Computed values

At the rVV10 level, orthorhombic tin zinc oxide Sn2ZnO3 (Pmn21, #31) shows a calculated Eg (direct) of 1.443 eV.
At the optPBE-vdW level, La-site Hf in rhombohedral lanthanum copper oxide LaCuO3 (R-3c, #167) (on 1 of 8 sublattice sites) shows an electronic DOS in a window of about ±0.4 eV centered on the Fermi energy of 0.298 states/eV per atom.
At the HSE03 level, the (11-20) surface of MgZn4S3Te2 (R3m) (8.0 Å film) shows a calculated energy band gap of 2.75 eV.
At the SOGGA level, Al substituting for B (site 2 of 2) in InGa2B2As5 (R3m) (1 in 8) (remark: doubtful: it includes the strain energy of another functional's geometry) shows an energy of substitution of -1.72 eV.
At the DFT (PBEsol) level, Rh-site Ni in rhombohedral La6RhCo intermetallic (R-3, #148) (on 1 of 4 sublattice sites) shows an electronic DOS in a window of about ±0.4 eV centered on the Fermi energy of 1.228 states/eV per atom.
At the DFT (PBEsol) level, the (1 0 0) tetragonal AlGa2NP2 surface (I-4m2, #119) (3.6 Å slab) shows a surface energy per unit area of 0.68 J m-2.
At the DFT (LDA) level, tetragonal In2SSi (P-4m2, #115) shows a modulus of rigidity (Hill average) of 25.39 GPa, a Young's modulus (Voigt–Reuss–Hill average) of 66.28 GPa, an elastic tensor component C11 of 102.6 GPa, an elastic tensor component C12 of 32.15 GPa, an elastic tensor component C13 of 45.64 GPa and an elastic tensor component C33 of 65.00 GPa.
According to hybrid DFT (HSE06), trigonal cobalt(II) fluorosulfate (P-3, #147) has a maximum spin magnetic moment on a single atom of 2.768 μB.
According to PET-OMAD-S (machine-learned potential), orthorhombic magnesium monosulfide (Cmc21, #36) has a B0 of 56 GPa. When MgS (Fm-3m) is measured, the bulk modulus is 78.9 GPa.
At the WC level, P-site As in orthorhombic barium copper phosphide BaCu2P4 (Fddd, #70) (on 1 of 24 sublattice sites) shows an electronic DOS in a window of about ±0.4 eV centered on the Fermi energy of 0.180 states/eV per atom.
At the DFT (PBEsol) level, a neutral Al vacancy defect (site 3 of 4) in monoclinic Al6As5P (Cm, #8) (supercell size: 36 atoms) shows a calculated electronic gap between occupied and empty levels of 0.000 eV.
At the DFT (PBEsol) level, monoclinic nickel vanadium sulfide NiV2S4 (C2/m, #12) shows a shortest interatomic contact of 2.274 Å.
According to PET-MAD-S 1.6 (machine-learned potential), trigonal Ta2Nb intermetallic (P-3m1, #164) has an E_f of -0.01 eV/atom.
According to r2SCAN+SOC, the (0 1 0) monoclinic C2Hf3N2Zr surface (C2/m, #12) (6.5 Å slab) (remark: doubtful: it includes the strain energy of another functional's geometry) has a surface energy per unit area of 3.33 J m-2.
At the DFT (PBEsol) level, monoclinic Y2CoInGa intermetallic (Cm, #8) shows a mean interatomic distance between gallium and its 3 nearest neighbouring atoms of 2.635 Å and a mean interatomic distance between indium and its 3 nearest neighbouring atoms of 2.745 Å.
At the v2-sregTM level, the (110) surface of Ti2TaIr (P4/mmm) (4.4 Å film) shows a WF of 4.40 eV.
According to DFT (r2SCAN), Te-site Cl in monoclinic potassium platinum telluride K2PtTe2 (C2/m, #12) (on 1 of 14 sublattice sites) has an energy of substitution of 0.02 eV.
According to DFT (r2SCAN), tetragonal V4Fe5Ga intermetallic (P4/mmm, #123) (remark: doubtful) has a lattice constant a of 2.958 Å, a unit-cell edge length c of 14.40 Å, a D_calc of 7.280 g/cm^3, an average nearest-neighbour interatomic distance of 2.517 Å and a shortest interatomic contact of 2.474 Å.
At the DFT (LDA) level, neutral antisite Sc on the Sb sublattice in hexagonal S3SbSc4 (P63/mmc, #194) (48-atom supercell, referenced to the pure elements) (remark: doubtful: it includes the strain energy of another functional's geometry) shows an energy of formation of 2.69 eV.
According to r2SCAN+rVV10, a neutral Ag vacancy defect in monoclinic AgGeO5Ta (C2/c, #15) (32-atom supercell, referenced to the pure elements) has an energy of formation of 1.02 eV.
At the DFT (r2SCAN) level, Ta-site Hf (next to 8 Ta) in orthorhombic Ta7Mo intermetallic (Cmmm, #65) (14.3% Hf-doped) shows an electronic DOS in a window of about ±0.4 eV centered on the Fermi energy of 1.149 states/eV per atom.
According to DFT (r2SCAN), the (1 0 0) facet of monoclinic V7W2Mo2 intermetallic (C2/m, #12) (5.4 Å slab) has a WF of 3.52 eV.
At the DFT (PBEsol) level, the (1 1 0) tetragonal Fe2GeSi surface (P4/mmm, #123) (5.9 Å slab) shows a calculated energy band gap of 0.00 eV.
According to r2SCAN+rVV10, tetragonal cobalt hafnium silicide Co2HfSi2 (I4/mmm, #139) has an electronic DOS in a window of about ±0.4 eV centered on the Fermi energy of 0.468 states/eV per atom.